Computed values

Q: What does DFT-r2SCAN give for Ni2Pt7 (P-31m)?
A: The maximum spin moment within an atomic sphere is 1.25 μB.

Task: estimate the DFT-r2SCAN result for defect chalcopyrite Ga<sub>2</sub>MnS<sub>4</sub>.
Answer: maximum spin moment within an atomic sphere 4.20 μB